Relaxed structures from a DFT study of Pt(MeCp)Me3 adsorbed on bare cubic TaN(100), distorted

They can include metastable forms and reference structures, such as a clean host or a free molecule. Learned potentials proposed many of the starting structures, and made any amorphous part.

A slab (C9H16N48PtTa48), relaxed in r2SCAN+rVV10 with the first 32 atoms held:
122
Lattice="12.4087 0 0 0 12.4087 0 0 0 26" pbc="T T F"
N 0 0 5
N 3.102 0 5
N 6.204 0 5
N 9.306 0 5
Ta 1.551 1.551 5
Ta 4.653 1.551 5
Ta 7.755 1.551 5
Ta 10.858 1.551 5
N 0 3.102 5
N 3.102 3.102 5
N 6.204 3.102 5
N 9.306 3.102 5
Ta 1.551 4.653 5
Ta 4.653 4.653 5
Ta 7.755 4.653 5
Ta 10.858 4.653 5
N 0 6.204 5
N 3.102 6.204 5
N 6.204 6.204 5
N 9.306 6.204 5
Ta 1.551 7.755 5
Ta 4.653 7.755 5
Ta 7.755 7.755 5
Ta 10.858 7.755 5
N 0 9.306 5
N 3.102 9.306 5
N 6.204 9.306 5
N 9.306 9.306 5
Ta 1.551 10.858 5
Ta 4.653 10.858 5
Ta 7.755 10.858 5
Ta 10.858 10.858 5
Ta 9.152 0.025 7.12
N 4.592 1.362 7.111
N 10.865 1.374 7.148
N 1.6 1.727 7.105
N 7.745 1.73 7.15
Ta 3.302 3.115 7.146
Ta 9.451 3.08 7.119
N 1.601 4.481 7.116
N 7.761 4.475 7.122
N 10.845 4.807 7.126
N 4.657 4.859 7.089
Ta 9.144 6.203 7.109
N 4.661 7.555 7.065
N 10.857 7.566 7.117
N 1.576 7.938 7.1
N 7.757 7.925 7.132
Ta 9.452 9.283 7.11
N 1.578 10.648 7.103
N 7.77 10.704 7.135
N 4.604 11.034 7.106
N 10.83 11.025 7.135
Ta 6.289 0.007 7.233
Ta 6.062 3.106 7.229
Ta 12.331 3.097 7.23
Ta 0.146 6.196 7.2
Ta 2.921 6.22 7.153
Ta 3.317 9.28 7.157
Ta 6.055 9.289 7.222
Ta 12.298 9.295 7.238
Ta 0.138 12.401 7.196
Ta 2.882 12.393 7.155
Ta 6.35 6.232 7.311
Ta 4.76 1.484 9.233
Ta 1.44 1.627 9.229
Ta 10.981 1.651 9.245
Ta 10.99 4.523 9.23
Ta 1.428 4.562 9.228
Ta 4.684 4.574 9.191
Ta 1.42 7.774 9.203
Ta 10.939 7.861 9.236
Ta 1.462 10.822 9.205
Ta 10.984 10.779 9.218
Ta 4.778 10.954 9.226
Ta 7.636 1.456 9.253
Ta 7.67 4.783 9.262
N 3.043 6.186 9.335
N 9.352 6.194 9.267
Ta 4.733 7.804 9.341
N 3.1 9.331 9.337
N 9.312 9.341 9.271
Ta 7.644 10.98 9.258
N 3.069 0.002 9.378
N 9.312 0.012 9.355
N 3.123 3.073 9.428
N 9.318 3.098 9.356
Ta 7.681 7.664 9.388
N 12.379 6.181 9.539
N 6.256 9.344 9.466
N 12.384 0.005 9.575
N 6.239 3.098 9.582
N 6.061 6.174 9.571
N 0.057 9.323 9.783
N 6.173 0.031 9.913
N 0.015 3.087 9.931
H 7.189 5.091 11.448
H 10.443 8.528 11.39
H 10.402 6.703 11.523
H 3.622 7.367 11.589
C 4.554 7.947 11.629
H 7.311 10.313 11.583
H 8.975 5.157 11.732
H 9.11 10.168 11.675
H 3.726 10.039 11.803
C 10.006 7.649 11.905
C 8.007 5.574 12.036
Pt 7.972 7.707 12.012
C 8.161 9.82 12.098
C 4.441 9.303 12.158
C 5.578 7.318 12.479
H 5.658 6.247 12.59
H 10.379 7.753 12.934
H 7.809 5.164 13.037
H 8.108 10.215 13.12
C 5.342 9.495 13.162
C 6.038 8.254 13.414
H 5.523 10.419 13.695
H 7.275 6.995 14.661
C 6.795 7.975 14.678
H 7.556 8.732 14.877
H 6.1 7.987 15.524
